Calculated properties

With LDA, we obtain for the tetragonal ScHfRhZn(110) surface [No. 99] (6.9 Å slab) a WF of 3.7 eV.
Calculations on the hexagonal Mn3Fe(0001) surface [No. 194] (11.7 Å slab) with PBEsol yield a WF of 5.1 eV.
With r²SCAN+rVV10, we obtain for the tetragonal Pb3Sn2SSe4(100) surface [No. 139] (6.4 Å slab) (remark: doubtful) a WF of 4.1 eV.
Calculations on an atomically thin sheet of monoclinic MgZnBi [No. 12] (layer count 3) with rVV10 yield a WF of 4.2 eV.
With N12-SX, we obtain for a (110) slab of Na2LiCoH6 (thickness ≈ 7 Å, Cl substituted for the outermost H) (remark: doubtful: this k-mesh is coarse for a metal) a WF of 3.8 eV.
With HSE06, we obtain for the orthorhombic LaAsS(010) surface [No. 62] (3.9 Å slab) (remark: doubtful) a WF of 4.8 eV.
With HSE06, we obtain for a (100) film of SrScHfPt2 (about 9 Å thick, with Ir for the outermost Pt) (remark: doubtful: this k-mesh is coarse for a metal) a WF of 3.2 eV.
Calculations on the rhombohedral BaAu2Sn(11-20) surface [No. 166] (11.9 Å slab) with r²SCAN+SOC yield a WF of 3.8 eV.
Calculations on the tetragonal MgYPd2(110) surface [No. 123] (7.1 Å slab) with LDA yield a WF of 3.4 eV.
Calculations on the rhombohedral Ba2Pt6GaAs(11-20) surface [No. 166] (10.0 Å slab) with PBEsol yield a WF of 4.4 eV.
With v2-sregTM, we obtain for a (11-20) slab of IrRhZn4Si2 (thickness: approx. 8 Å) a WF of 4.9 eV.
Calculations on the (110) surface of NiAlP [F-43m] (3.8 Å film) with r2SCAN yield a WF of 4.4 eV.
Calculations on a (110) slab of Au4Si (thickness ≈ 8 Å, Cd substituted for the outermost Au) with HISS+SOC (remark: doubtful: this k-mesh is coarse for a metal) yield a WF of 3.7 eV.
With PBEsol, we obtain for the eta-AuSn4(001) surface [No. 68] (6.5 Å slab) a WF of 4.1 eV.
With PBEsol, we obtain for the monoclinic Pt2Au3Ag2(001) surface [No. 12] (17.0 Å slab) a WF of 5.0 eV.
With TM, we obtain for the orthorhombic NbNiAs(100) surface [No. 62] (6.2 Å slab) a WF of 4.8 eV.
Calculations on the rhombohedral TaVMoC2(11-20) surface [No. 160] (7.6 Å slab) with r²SCAN+SOC yield a WF of 3.9 eV.
With WC, we obtain for the monoclinic V5Pd(100) surface [No. 12] (13.3 Å slab) a WF of 3.5 eV.
With HISS, we obtain for the tetragonal Zr3RuFe2(101) surface [No. 123] (6.0 Å slab) (remark: doubtful) a WF of 3.8 eV.
Calculations on the rhombohedral Ti4C3Bi(11-20) surface [No. 166] (4.7 Å slab) with r²SCAN+SOC yield a WF of 3.9 eV.
With r²SCAN+D3(BJ), we obtain for an atomically thin sheet of rhombohedral RhSb3S8 [No. 166] (layer count 2) a WF of 5.2 eV.
With HSE06, we obtain for the (110) surface of Ru4PdSi5 [P4/mmm] (8.3 Å film) a WF of 5.0 eV.
Calculations on a (0001) slab of Mg3YSc3 (around 13 Å in thickness, indices relative to the ordered structure's axes, outermost Mg exchanged for Cd) with HSE06 (remark: doubtful: this k-mesh is coarse for a metal) yield a WF of 3.8 eV.
With HSE06, we obtain for the tetragonal LaPdGeP(100) surface [No. 129] (12.5 Å slab) a WF of 3.7 eV.